Simulation summary

compound  system  method  O–Al bond length (additional bond between the reactants) [Å]  bond order (Mayer) of the additional O···Al bonding interaction between the reactants  q_Hirshfeld (first reactant fragment) [e]
the reactant complex of the gas-phase ligand exchange MoO2(acac)2 + AlH3 → MoH(O)2(acac) + AlH2(acac)  singlet; acac: acetylacetonate  ωB97X-V  1.93  0.50  0.34